DFT results

Within r2SCAN, the (10-14) surface plane of COTi2 in R-3m, No. 166 is found to have a surface energy of 1.7 J/m2.
Within r2SCAN, the (010) surface plane of Co2FeSi3 in P212121, No. 19 is found to have a surface energy of 2.0 J/m2.
Within r2SCAN, the (201) surface plane of OsPdRe2Ti4 in P4/mmm, No. 123 is found to have a surface energy of 3.0 J/m2.
Within r2SCAN, the (0001) surface of CaLu3CuAu3Si4 in P63/mmc is found to have a surface energy of 1.6 J/m2.
Within r2SCAN, the (010) surface plane of CaHfO6Te in Pna21, No. 33 is found to have a surface energy of 1.2 J/m2.
The (211) surface plane of GeMg2Te4 in Fd-3m, No. 227 was studied in r²SCAN+rVV10 (remark: perhaps lowered by a distortion), where its surface energy equals 0.3 J/m2.
Within r2SCAN, the (100) surface plane of CaCdO8S2 in I-4m2, No. 119 is found to have a surface energy of 0.3 J/m2.
The (001) surface plane of Ag2Ga2S3Se in C2, No. 5 was studied in r2SCAN, where its surface energy equals 0.4 J/m2.
The (102) surface plane of PdTaW2 in P42/mmc, No. 131 was studied in r2SCAN, where its surface energy equals 2.8 J/m2.
The (201) surface plane of BeSiTi in Pnma, No. 62 was studied in r2SCAN, where its surface energy equals 2.3 J/m2.
Within r2SCAN, the (3-2-12) surface plane of AlOsRu6Ti6 in R-3, No. 148 is found to have a surface energy of 2.9 J/m2.
Within r²SCAN+rVV10, the (210) surface plane of Br6RuSc4 in Pbam, No. 55 (remark: may be polar) is found to have a surface energy of 0.2 J/m2.